DFT results

| Formula | Functional | E_f(V_Se) at the surface [eV] |
|---|---|---|
| β-GaSe | r²SCAN+rVV10 | 3.24 |